Computed values

## chalcopyrite CGSe in I$\bar{4}$2d, (1 1 0)-oriented surface, 7.9 Å film
PET-OMAD-S+D3(BJ) (machine-learned potential) results
E$_{surf}$: 0.68 J m⁻²

## VTaNbC3 in P3m1, neutral V vacancy, 24-atom cell
r²SCAN results
D(E) averaged from about 0.4 eV below to about 0.4 eV above E$_F$: 0.314 states/eV per atom

## BaMgC2O6 in R-3m, (11-20) surface, 5.0 Å film
GGA-PBEsol results
electron affinity χ: 2.44 eV

## NiAl2 in P-3m1, (11-20) surface, 4.2 Å film
GGA-PBE results
D(E) averaged from about 0.2 eV below to about 0.2 eV above E$_F$: 0.585 states/eV per atom

## TiVMnFe in P4mm, (1 1 0)-oriented surface, 6.1 Å film
GGA-PBEsol results
remark: doubtful
work function Φ: 4.66 eV

## ordered Ta$_{0.5}$Nb$_{0.5}$C in P3m1, neutral $\mathrm{V_{Ta}}$, 36-atom cell, from the pure elements
PET-OMat-S (machine-learned potential) results
ΔE$_f$: 4.84 eV

## TaNbS4 in P-3m1, Br substituting for S (site 1 of 4), 12.5% Br
PBE+D3(BJ) results
a: 3.323 Å
lattice constant c: 23.59 Å
⟨d⟩ from the doped site to its 3 NNs: 2.693 Å
atomic volume change ΔΩ/Ω$_0$: 2.267 %

## tungsten(IV) telluride, atomically thin sheet, under +1% of biaxial strain in its plane
GGA-PBEsol results
a: 3.522 Å
distance between the outermost atomic planes: 3.605 Å

## WC-type NbN in P-6m2, neutral N vacancy, 36-atom cell, N-rich
PET-MAD-S 1.6 (machine-learned potential) results
ΔE$_f$: 3.47 eV

## SnC2Si5 in Amm2
r²SCAN results
remark: doubtful: it includes the strain energy of another functional's geometry
formation enthalpy: 0.39 eV atom⁻¹

## WMo$_2$ in C2/m, $\mathrm{Nb_{Mo}}$ (next to 4 Mo and 4 W), 1 in 24
GGA-PBEsol results
ΔE$_{sub}$: -0.33 eV

## ScAlInN$_3$ in Cc
GGA-PBE results
effective mass of electrons: 0.34 m₀

## MgPbO$_2$ in P4mm, atomically thin sheet, 2 layers
PBE0@PBE results
ionisation energy: 5.20 eV

## ordered LiMg$_{0.5}$Cd$_{0.5}$Ag$_2$ in R$\bar{3}$m, $\mathrm{Al_{Cd}}$, 1 in 4
r²SCAN results
D(E) averaged from about 0.4 eV below to about 0.4 eV above E$_F$: 0.281 states/eV per atom

## ordered Sc$_{0.75}$Al$_{0.25}$N in R$\bar{3}$m, (11$\bar{2}$0)-oriented surface, 4.7 Å film
PW91 results
remark: doubtful: it includes the strain energy of another functional's geometry
E$_{surf}$: 3.02 J m⁻²

## CdZn$_5$S$_3$Te$_3$ in P3m1, neutral $\mathrm{V_{Zn}}$ (site 5 of 5), 36-atom cell
DFT-LDA results
remark: doubtful
M$_{tot}$ per cell: 0.162 μB
maximum site-projected spin moment: 0.021 μB

## Nb2CN in R-3m, neutral C-on-N antisite, 28-atom cell, from the pure elements
r²SCAN results
ΔE$_f$: 1.12 eV

## orthorhombic platinum monosilicide in Pnma, $\mathrm{Au_{Pt}}$, 1 in 16
GGA-PBEsol results
ΔE$_{sub}$: 1.82 eV

## TiSnSe$_4$ in C2/m, atomically thin sheet, 3 layers
rev-vdW-DF2 results
remark: doubtful
energy of cleavage: 0.35 J m⁻²

## ordered Sn$_{0.125}$Ge$_{0.25}$Si$_{0.625}$ in R3m
DFT-LDA results
computed energy separation between the highest filled and lowest empty states: 0.000 eV

## Zr3Ti4N7 in C2/m, neutral Ti vacancy (site 2 of 2), 42-atom cell, from the pure elements
DFT-LDA results
remark: doubtful: it includes the strain energy of another functional's geometry
ΔE$_f$: 3.84 eV

## Ca$_2$GaTaO$_6$ in I4/m
GGA-PBEsol results
ρ: 6.153 g cm⁻³
mean distance to the closest neighbouring atom: 2.058 Å
a: 5.421 Å
lattice constant c: 7.838 Å
average bond length from Ca to its 12 closest atoms: 2.746 Å

## Na$_3$Ag$_5$Se$_4$ in P$\bar{4}$3m
DFT-LDA results
largest normal-mode wavenumber at the simulation cell's Brillouin-zone center: 226.8 1/cm
alloy formation enthalpy from the Fm$\bar{3}$m parent compounds Na$_2$Se and Ag$_2$Se: -8.686 meV atom⁻¹

## CdZn2O3 in P3m1, Ga substituting for Cd (site 2 of 2), 1 in 6
PET-MAD-S 1.6 (machine-learned potential) results
ΔE$_{sub}$: -2.73 eV